When Cu2CdSiTe2S2 (space group C2) is calculated with an optimally tuned hybrid with spin-orbit coupling, the calculated band gap is 1.8 eV.